Simulation summary

compound  space group  system  theory  vacuum work function [eV]
Pd8Rh  I4/mmm, tetragonal  (100) slab, 8.2 Å thick film  r2SCAN+SOC  4.77
GaCu4Pt  P-3m1, trigonal  (10-10) slab, 14.4 Å thick film  SG4  4.73